Calculated properties

monoclinic ordered Ga₀.₄Al₀.₆As (Cm), (010)-oriented surface, film thickness 8.0 Å; PBEsol; E_vac − E_CBM 4.2 eV
tetragonal HfPd₂Si₂ (I4/mmm); PBEsol (remark: doubtful: the cell is unstable against strain in DFT); elastic modulus C11 157.5 GPa; elastic modulus C12 209.1 GPa; elastic modulus C13 159.1 GPa; elastic modulus C33 286.1 GPa; elastic modulus C44 60.38 GPa
tetragonal ordered FeNi₅As₀.₅P₀.₅ (I4/mmm); PET-OMat-S (machine-learned potential); transverse acoustic velocity vT in polycrystalline form 2.961 km s⁻¹; Debye temperature ΘD from the average sound velocity 434.3 K
monoclinic CsRbO₂Cl (Cm), (010)-oriented surface, film thickness 7.3 Å; LDA (remark: doubtful: the cells may differ in a second way, such as a distortion that only some of them made, so their differences needn't come from the stated change); electron work function 3.8 eV
monoclinic MgPb₃S₃Se (Cm), (010)-oriented surface, film thickness 6.1 Å; MACE-MPA-0 (machine-learned potential); surface energy σ 0.4 J/m²
hexagonal MgSc₂B₆ (P6/mmm), (101̄0)-oriented surface, film thickness 9.3 Å; HSE06 (remark: doubtful: it includes the strain energy of another functional's geometry); surface energy σ 3.1 J/m²
tetragonal UAsTe (P4/nmm), (100)-oriented surface, film thickness 4.1 Å; PBEsol; electron work function 5.0 eV
monoclinic Sc₃Ti₂TaN₆ (C2/m), tungsten replacing titanium, 1/6 substitution; r2SCAN; density of states N(E) averaged over approximately EF ± 0.4 eV 0.324 states/eV per atom